Simulation summary

La3Al2Sn4 in C2/m, no. 12 by DFT-r2SCAN -> mean Bader basin volume (La) 25.3 Å³, mean Bader basin volume (Al) 16.1 Å³, mean Bader basin volume (Sn) 35.2 Å³
RbLiSrI4 in P2_1/m, no. 11 by r2SCAN+rVV10 -> mean Bader basin volume (Rb) 30.9 Å³, mean Bader basin volume (Li) 3.8 Å³, mean Bader basin volume (Sr) 21.3 Å³, mean Bader basin volume (I) 55.5 Å³
YScCr2O6 in R3, no. 146 by r2SCAN+U -> mean Bader basin volume (Y) 12.3 Å³, mean Bader basin volume (Sc) 8.8 Å³, mean Bader basin volume (Cr) 7.7 Å³, mean Bader basin volume (O) 12.2 Å³
Ba4Cu3ScO9 in Pm-3n, no. 223 by DFT-r2SCAN -> mean Bader basin volume (Ba) 22.4 Å³, mean Bader basin volume (Cu) 12.5 Å³, mean Bader basin volume (Sc) 8.3 Å³, mean Bader basin volume (O) 12.8 Å³
ZrCu9 in C2/m, no. 12 by DFT-r2SCAN -> mean Bader basin volume (Zr) 13.1 Å³, mean Bader basin volume (Cu) 12.5 Å³
SrIr2In9 in P6/mmm, no. 191 by DFT-r2SCAN -> mean Bader basin volume (Sr) 24.2 Å³, mean Bader basin volume (Ir) 23.3 Å³, mean Bader basin volume (In) 24.8 Å³
Zr3Rh2 in P4/mmm, no. 123 by DFT-r2SCAN -> mean Bader basin volume (Zr) 16.3 Å³, mean Bader basin volume (Rh) 22.1 Å³
RbHgSbSe3 in P2_1/c, no. 14 by r2SCAN+rVV10 -> mean Bader basin volume (Rb) 28.4 Å³, mean Bader basin volume (Hg) 25.1 Å³, mean Bader basin volume (Sb) 24.7 Å³, mean Bader basin volume (Se) 35.6 Å³